Computed values

Within LDA, iron on the nickel site (4-fold site) in orthorhombic calcium nickel zinc silicide Ca2Ni3ZnSi4 (C222, orthorhombic) (1 in 9) is found to have a near-Fermi-level density of states (DOS, window half-width ≈ 0.4 eV) of 0.488 states/eV per atom, a near-EF spin polarization of -5.44 % and a maximum local spin moment of 1.508 Bohr magnetons.

Within optPBE-vdW, Fe4Ir3Ni (C2/m) (remark: not the ground state) is found to have a near-Fermi-level density of states (DOS, window half-width ≈ 0.4 eV) of 1.265 states/eV per atom, a near-EF spin polarization of 9.99 % and a maximum local spin moment of 2.092 Bohr magnetons.

Within r²SCAN+SOC, calcium on the magnesium site (next to 2 Ir, 5 La, 4 Mg and 1 Rh) in orthorhombic Mg-La-Ir-Rh compound Mg4La2IrRh (Amm2, orthorhombic) (1 in 12) is found to have a near-Fermi-level density of states (DOS, window half-width ≈ 0.4 eV) of 0.610 states/eV per atom.

Within optB88-vdW, platinum on the germanium site in C11b MoGe2 (1 in 18) is found to have a near-Fermi-level density of states (DOS, window half-width ≈ 0.4 eV) of 0.443 states/eV per atom.

Within TM, trigonal ordered PtSSe0.8Te0.2 (P3m1, trigonal) is found to have a near-Fermi-level density of states (DOS, window half-width ≈ 0.4 eV) of 0.245 states/eV per atom.

Within PBEsol, Ca2Ir3O8 (R-3m) is found to have a near-Fermi-level density of states (DOS, window half-width ≈ 0.4 eV) of 0.546 states/eV per atom.

A neutral gallium-on-zinc antisite in tetragonal Ti-Zn-Ga compound Ti2ZnGa (P4/mmm, tetragonal) (32-atom cell) was studied in LDA, where its near-Fermi-level density of states (DOS, window half-width ≈ 0.4 eV) equals 0.852 states/eV per atom.

Manganese on the nickel site (next to 6 Te) in trigonal Ni2SbTe3 (P-3m1, trigonal) (1 in 12) was studied in PBEsol, where its near-Fermi-level density of states (DOS, window half-width ≈ 0.4 eV) equals 0.526 states/eV per atom, its near-EF spin polarization equals -5.46 %, its net spin magnetic moment per cell equals 2.798 Bohr magnetons and its maximum local spin moment equals 2.992 Bohr magnetons.

Within HSE06, Hf2Ni12Si7 (P-3) is found to have a near-Fermi-level density of states (DOS, window half-width ≈ 0.4 eV) of 0.348 states/eV per atom.

Within r2SCAN, a neutral Pd vacancy (site 2 of 2) in YPd4Zn8 (C2/m) (26-atom cell) is found to have a near-Fermi-level density of states (DOS, window half-width ≈ 0.4 eV) of 0.448 states/eV per atom.

Within HSE06, tetragonal calcium nickel nitride CaNiN (P42/mmc, tetragonal) is found to have a near-Fermi-level density of states (DOS, window half-width ≈ 0.4 eV) of 0.366 states/eV per atom.

tetragonal MgLa2CBi (P4/mmm, tetragonal) was studied in r2SCAN (remark: doubtful), where its near-Fermi-level density of states (DOS, window half-width ≈ 0.4 eV) equals 0.455 states/eV per atom.

Within r²SCAN+SOC, a neutral antimony vacancy in tetragonal calcium scandium antimonide CaScSb (P4/nmm, tetragonal) (24-atom cell) is found to have a near-Fermi-level density of states (DOS, window half-width ≈ 0.4 eV) of 0.814 states/eV per atom.

Na substituting for Ba in cubic perovskite BaMoO3 (Pm-3m) (12.5% Na) was studied in r²SCAN+SOC, where its near-Fermi-level density of states (DOS, window half-width ≈ 0.4 eV) equals 0.361 states/eV per atom.

Within r²SCAN+SOC, a neutral zinc vacancy (site 3 of 4) in trigonal Ta-Mo-Zn compound Ta3MoZn8 (P3m1, trigonal) (36-atom cell) is found to have a near-Fermi-level density of states (DOS, window half-width ≈ 0.4 eV) of 0.437 states/eV per atom.

Within r²SCAN+SOC, triclinic Ir-Co-Pt-Al compound Ir2Co2PtAl5 (P-1, triclinic) is found to have a near-Fermi-level density of states (DOS, window half-width ≈ 0.4 eV) of 0.358 states/eV per atom.

Mn substituting for Fe in Fe2PtPdSi2 (P4mm) (1 in 8) was studied in HSE06 (remark: doubtful: the cell isn't fully relaxed), where its near-Fermi-level density of states (DOS, window half-width ≈ 0.4 eV) equals 0.301 states/eV per atom, its near-EF spin polarization equals -14.69 %, its net spin magnetic moment per cell equals 20.46 Bohr magnetons and its maximum local spin moment equals 3.788 Bohr magnetons.

Within BEEF-vdW, rhombohedral Ba-Mg-Ag-Ga compound BaMgAgGa (R3m, rhombohedral) is found to have a near-Fermi-level density of states (DOS, window half-width ≈ 0.4 eV) of 0.639 states/eV per atom.

Within MGGAC, rhombohedral V-Mn-Al compound V3Mn2Al2 (R-3m, rhombohedral) (remark: doubtful) is found to have a near-Fermi-level density of states (DOS, window half-width ≈ 0.4 eV) of 0.629 states/eV per atom, a near-EF spin polarization of 31.06 % and a maximum local spin moment of 3.106 Bohr magnetons.

Within PBEsol, rhombohedral ordered Ta0.625Nb0.375C (R-3m, rhombohedral) is found to have a near-Fermi-level density of states (DOS, window half-width ≈ 0.4 eV) of 0.333 states/eV per atom.

Within optB88-vdW, rhombohedral niobium nitride Nb3N2 (R-3c, rhombohedral) is found to have a near-Fermi-level density of states (DOS, window half-width ≈ 0.4 eV) of 0.461 states/eV per atom.

Within r²SCAN+SOC, Ba5SrZn6Ga2 (P1) (close pair) is found to have a near-Fermi-level density of states (DOS, window half-width ≈ 0.4 eV) of 0.765 states/eV per atom.

Within r²SCAN+D3(BJ)-ATM, a neutral zirconium vacancy in tetragonal zirconium niobium silicide Zr2NbSi2 (P4/mbm, tetragonal) (30-atom cell) is found to have a near-Fermi-level density of states (DOS, window half-width ≈ 0.4 eV) of 0.519 states/eV per atom.

Manganese on the tantalum site in D022 TaAl3 (20% Mn) was studied in r²SCAN+SOC, where its near-Fermi-level density of states (DOS, window half-width ≈ 0.4 eV) equals 0.188 states/eV per atom, its net spin magnetic moment per cell equals 2.384 Bohr magnetons, its maximum local spin moment equals 2.922 Bohr magnetons and its largest orbital moment magnitude on any atom equals 0.030 Bohr magnetons.